amorphous InGaZnO4 (cooled at 270 K/ps), O atom (bonded to 1 In and 3 Zn; 3.99 Å from the defect) at an O vacancy holding one H (charge -1; as H on metal; the missing O was bonded to 1 In and 3 Zn; nearest metals In at 1.6 Å, In at 1.8 Å, Zn at 2.0 Å, Zn at 3.6 Å and In at 3.9 Å) by LAK on r2SCAN geometries (remark: such values missed their lab check; a learned potential made the glass; metals trap two of the electrons, and in HSE06 such forms are almost never as stable as charge +1; includes a lasting rearrangement of the glass) -> quadrupole coupling C_Q of ¹⁷O 2.01 MHz